DFT-r2SCAN predicts that Si substituting for Mo at the (114)[1-10] symmetric tilt grain boundary in C11b MoSi2 (one antisite atom per 0.81 nm²) (remark: not checked against measurements; the host has moments that may be an artifact; the fracture surfaces are metastable) has a Rice-Wang change in work of separation per antisite atom, with the antisite atom at its most stable site on either fracture surface (negative = embrittling) of -3.55 eV, an areal change in work of separation, antisite atom at its most stable site on either fracture surface of -0.70 J/m2 and a surface segregation energy of an antisite defect in bulk MoSi$_2$, most stable site on either fracture surface, negative if bound of -6.33 eV.
DFT-PBEsol predicts that silicon on Mo sites in the tetragonal MoSi$_2$(110) / N-terminated WC-type TaN(0001) coincidence interface (interface supercell with 4:9 surface cells, twist 0.1°, TaN strain components 2.8% and 2.5%, 1 antisite atom per 0.71 nm²) (remark: the same calculation in r2SCAN missed its lab check; an idealized interface, with no sites tried inside the TaN; the fracture surfaces are metastable) has a Rice–Wang change in the work of separation per antisite atom on the MoSi$_2$ fracture surface (negative if embrittling) of -1.74 eV.
DFT-r2SCAN predicts that Si in place of Mo at the MoSi$_2$(110) (tetragonal) / TiN(111) (Ti-terminated) coincidence interface (interface supercell with 4:9 surface cells, twist 0.1°, TiN strain components 0.9% and 0.6%, 1 antisite atom per 0.71 nm²) (remark: this method missed its lab check; an idealized interface, with no sites tried inside the TiN; the conductor would break within itself first) has a Rice–Wang change in the work of separation per antisite atom on the MoSi$_2$ fracture surface (negative if embrittling) of -0.44 eV and a change in the ideal work of separation per unit area, antisite on the MoSi$_2$ fracture surface of -0.10 J/m2.
DFT-r2SCAN gives Al substituting for Ru at the coincidence interface of RuAl(110) with N-terminated TiN(111) (interface supercell with 13:21 surface cells, twist 11.3°, TiN strain components 1.7% and -1.2%, 1 antisite atom per 1.64 nm²) (remark: this method missed its lab check; an idealized interface, with no sites tried inside the TiN; the host has moments that may be an artifact) a Rice–Wang change in the work of separation per antisite atom on the TiN fracture surface (negative if embrittling) of -0.04 eV and a change in the ideal work of separation per unit area, antisite on the TiN fracture surface of 0.00 J/m2.
DFT-r2SCAN gives Al_Ni at the Σ5 (310)[001] STGB of CsCl-type NiAl (boundary-plane supercell of 0.78 nm² containing one antisite atom) (remark: not checked against measurements; the host has moments that may be an artifact) a Rice-Wang change in work of separation per antisite atom, with the antisite atom at its most stable site on either fracture surface (negative = embrittling) of -1.21 eV, an areal change in work of separation, antisite atom at its most stable site on either fracture surface of -0.25 J/m2 and a surface segregation energy of an antisite defect in bulk NiAl, most stable site on either fracture surface, negative if bound of -2.15 eV.
DFT-PBEsol gives W substituting for Si at the (211) twin boundary in C11b WSi$_2$ (boundary-plane supercell of 0.85 nm² containing one antisite atom) (remark: not checked against measurements) a Rice-Wang change in work of separation per antisite atom, with the antisite atom at its most stable site on either fracture surface (negative = embrittling) of 0.31 eV.
DFT-r2SCAN gives Ru substituting for Al at the Σ5 (210)[001] symmetric tilt grain boundary in CsCl-type RuAl (one antisite atom per 1.19 nm²) (remark: not checked against measurements; the host has moments that may be an artifact) a Rice-Wang change in work of separation per antisite atom, with the antisite atom at its most stable site on either fracture surface (negative = embrittling) of 0.53 eV, an areal change in work of separation, antisite atom at its most stable site on either fracture surface of 0.07 J/m2 and a surface segregation energy of an antisite defect in bulk RuAl, most stable site on either fracture surface, negative if bound of 0.00 eV.
DFT-PBEsol predicts that Ni substituting for Al at the coincidence interface of NiAl(110) with bcc Ta(110) (area per antisite 0.70 nm², commensurate at 2:3 surface cells, twist angle of 0°, in-plane strains of 0.1% and 0.1% in Ta) (remark: the same calculation in r2SCAN missed its lab check; an idealized interface, with no sites tried inside the Ta; the conductor would break within itself first) has a Rice–Wang change in the work of separation per antisite atom on the NiAl fracture surface (negative if embrittling) of 0.36 eV.
DFT-PBEsol gives Si substituting for Co at the coincidence interface of B20 CoSi(001) with Ti(0001) (one antisite atom per 1.15 nm², matched at 6:15 surface cells, rotated by 0°, Ti strained by 3.4% and -0.5%) (remark: the same calculation in r2SCAN missed its lab check; an idealized interface, with no sites tried inside the Ti; the partner has distorted; a lower, rearranged form isn't counted; the interface was relaxed in a higher electronic state; the conductor would break within itself first) a Rice–Wang change in the work of separation per antisite atom on the CoSi fracture surface (negative if embrittling) of -0.51 eV.
DFT-r2SCAN gives Si substituting for Co at the Σ5 (310)[001] symmetric tilt grain boundary in fluorite CoSi2 (one antisite atom per 0.89 nm²) (remark: not checked against measurements; the host has moments that may be an artifact; the fracture surfaces are metastable) a Rice-Wang change in work of separation per antisite atom, with the antisite atom at its most stable site on either fracture surface (negative = embrittling) of -0.99 eV, an areal change in work of separation, antisite atom at its most stable site on either fracture surface of -0.18 J/m2 and a surface segregation energy of an antisite defect in bulk CoSi$_2$, most stable site on either fracture surface, negative if bound of -2.23 eV.
DFT-r2SCAN predicts that Al-for-Cu substitution at the (101)[010] symmetric tilt grain boundary in the θ phase CuAl$_2$ (boundary-plane supercell of 0.92 nm² containing one antisite atom) (remark: not checked against measurements; a lower structure of the clean boundary exists) has a Rice-Wang change in work of separation per antisite atom, with the antisite atom at its most stable site on either fracture surface (negative = embrittling) of -0.62 eV, an areal change in work of separation, antisite atom at its most stable site on either fracture surface of -0.11 J/m2 and a surface segregation energy of an antisite defect in bulk CuAl$_2$, most stable site on either fracture surface, negative if bound of -0.64 eV.
DFT-r2SCAN predicts that Co substituting for Si at the coincidence interface of Si-terminated CoSi2(111) with Ti(0001) (one antisite atom per 0.86 nm², matched at 7:12 surface cells, rotated by 10.9°, Ti strained by -2.2% and -2.2%) (remark: this method missed its lab check; an idealized interface, with no sites tried inside the Ti; the partner has distorted; the host has moments that may be an artifact; the interface was relaxed in a higher electronic state; the conductor would break within itself first) has a Rice–Wang change in the work of separation per antisite atom on the CoSi$_2$ fracture surface (negative if embrittling) of -0.66 eV and a change in the ideal work of separation per unit area, antisite on the CoSi$_2$ fracture surface of -0.12 J/m2.
DFT-r2SCAN predicts that Si substituting for Ti at the coincidence interface of C54 TiSi2(001) with bcc Ta(110) (one antisite atom per 1.18 nm², matched at 6:15 surface cells, rotated by 10.7°, Ta strained by 1.6% and 0.2%, with a the shortest axis and c the longest) (remark: this method missed its lab check; an idealized interface, with no sites tried inside the Ta; the conductor would break within itself first) has a Rice–Wang change in the work of separation per antisite atom on the TiSi$_2$ fracture surface (negative if embrittling) of -0.38 eV and a change in the ideal work of separation per unit area, antisite on the TiSi$_2$ fracture surface of -0.05 J/m2.
DFT-r2SCAN gives Mo substituting for Si at the metastable form of the coincidence interface of tetragonal MoSi2(110) with O-terminated α-quartz SiO2(0001) (interface supercell with 9:7 surface cells, twist 19°, SiO$_2$ strain components 4.4% and 4%, 1 antisite atom per 1.59 nm²) (remark: this method missed its lab check; an idealized interface, with no sites tried inside the SiO2; the partner has distorted; the clean interface may be only metastable; the host has moments that may be an artifact; the conductor would break within itself first; the fracture surfaces are metastable; the bare oxygen-rich face may have a lower form) a Rice–Wang change in the work of separation per antisite atom on the MoSi$_2$ fracture surface (negative if embrittling) of -0.06 eV and a change in the ideal work of separation per unit area, antisite on the MoSi$_2$ fracture surface of -0.01 J/m2.
DFT-r2SCAN gives Co substituting for Si at the coincidence interface of Si-terminated CoSi2(111) with bcc Ta(110) (area per antisite 1.22 nm², commensurate at 5:8 surface cells, twist angle of 24.7°, in-plane strains of 0.5% and -1.5% in Ta) (remark: this method missed its lab check; an idealized interface, with no sites tried inside the Ta; the conductor would break within itself first) a Rice–Wang change in the work of separation per antisite atom on the CoSi$_2$ fracture surface (negative if embrittling) of -0.12 eV and a change in the ideal work of separation per unit area, antisite on the CoSi$_2$ fracture surface of -0.02 J/m2.
RPBE gives Mo substituting for Si at the coincidence interface of tetragonal MoSi2(110) with Ti(0001) (area per antisite 0.71 nm², commensurate at 4:9 surface cells, twist angle of 0.1°, in-plane strains of 2.8% and 2.5% in Ti) (remark: the same calculation in r2SCAN missed its lab check; an idealized interface, with no sites tried inside the Ti; a lower, rearranged form isn't counted; the conductor would break within itself first) a Rice–Wang change in the work of separation per antisite atom on the MoSi$_2$ fracture surface (negative if embrittling) of -0.74 eV.